- Ti3Co3SiGe2 (P-62c): PBEsol (remark: doubtful: it includes the strain energy of another functional's geometry) formation energy -0.71 eV atom⁻¹
- rhombohedral germanium telluride: PBE calculated minimum direct band gap 0.479 eV
- AgCu3In2 (Amm2), -1.2% biaxial strain in the (001) plane: MACE-MPA-0 (machine-learned potential) cell volume per atom 16.3 A^3/atom
- TiNbMo4 (P2/m, monoclinic): PBE calculated band gap 0.00 eV
- Hf2GeSiTe2 (P-4m2, tetragonal): PBEsol formation energy -0.75 eV atom⁻¹
- CdCO (I2_12_12_1, orthorhombic), +2% biaxial strain parallel to (001): PBEsol unit-cell edge length a 3.800 Å, lattice constant b 6.562 Å, c 8.500 Å, density ρ 4.401 g/cc, average nearest-neighbour interatomic distance 1.679 Å, smallest first-neighbour distance of carbon 1.431 Å
- MgTaOs2C4 (P4mm, tetragonal): PBE cell volume per atom 12.0 A^3/atom
- TiNbO4 (Cmmm, orthorhombic), +1% biaxial strain parallel to (001): PBEsol calculated band gap 0.00 eV
- Cs2PbCl3I3 (R3m): PET-OMat-S (machine-learned potential) formation energy -1.24 eV atom⁻¹
- Be3ZnS2Se2 (P3m1): LDA harmonic mean of the directional hole effective masses 0.486 m₀
- MgZnO2 (P3m1, trigonal), uniaxial strain ε = +1.2% along [0001]: PET-OMAD-S+D3(BJ) (machine-learned potential) cell volume per atom 11.7 A^3/atom
- AlB2As3 (P-6m2, hexagonal), P = 8 GPa: PBE+D3(BJ) unit-cell edge length a 3.318 Å, c 19.57 Å, density ρ 4.864 g/cc, average nearest-neighbour interatomic distance 2.056 Å, smallest first-neighbour distance of boron 1.916 Å, longest center-to-vertex distance in the B coordination polyhedron 2.082 Å
- Hf3Zr2O10 (I4/mmm, tetragonal): PBEsol calculated band gap 3.43 eV
- gamma-titanium aluminide (P4/mmm, tetragonal): PET-OMat-S (machine-learned potential) Hill shear modulus 62.21 GPa, Hill Young's modulus EH 157.2 GPa, Poisson's ratio νH in the Hill approximation 0.264, polycrystalline longitudinal sound velocity 7.118 km s⁻¹, speed of sound (shear waves, polycrystal) 4.031 km s⁻¹, Debye temperature derived from elastic moduli 527.1 K [expt.: TiAl (L1_0, P4/mmm): Young's modulus 173 GPa (298 K); TiAl (γ, P4/mmm): shear modulus 70.1 GPa, Poisson's ratio 0.238]
- Na2FeO4 (Cmcm), no spin: HSE06 (remark: doubtful: the step to a band edge, which was taken from another method's bands, may not hold here) calculated band gap 0.94 eV
- Cd2ZnS3 (Imm2, orthorhombic), P = 6 GPa: HSE06@PBE calculated band gap 2.42 eV
- Ga2AlAs2Sb (P3m1): mBJ effective mass of electrons 0.11 m₀
- ScAl3O6 (Cm, monoclinic), +1.2% biaxial strain parallel to (100): r²SCAN (remark: doubtful) effective mass of electrons 1.47 m₀
- VWO5 (Pmn2_1, orthorhombic): r²SCAN net magnetization 0.14 μB per atom
- InGaPAs (P3m1, trigonal), -1.6% biaxial strain parallel to (0001): PBEsol (remark: without LO-TO splitting) highest-frequency Γ mode without LO–TO splitting 322 cm^-1
- Sr2RhO4 (I4/mmm): PBE DOS within ~0.2 eV of EF 0.435 states/eV per atom, spin polarization near the Fermi level -47.50 %, maximum local spin moment 0.662 μB
- TaVRu2 (P4/mmm, tetragonal), -0.75% biaxial strain parallel to (001): r²SCAN out-of-plane strain normal to (001) 0.902 %
- β-quartz silica: r²SCAN density ρ 2.433 g/cc, average nearest-neighbour interatomic distance 1.609 Å, unit-cell edge length a 5.062 Å, c 5.544 Å, shortest distance between silicon and a neighbouring atom 1.609 Å [expt.: density 2.53 g/cm³ (β-quartz, high-temperature form), a = 5.01, c = 5.47 Å (high quartz (hexagonal), high-temperature form)]
- cubic PbZrO3 (Pm-3m): LDA K0 182 GPa [expt.: PbZrO3 (orthorhombic (I), Pbam): bulk modulus 154 GPa (Birch-Murnaghan fit with K' fixed at 4, high-pressure X-ray diffraction)]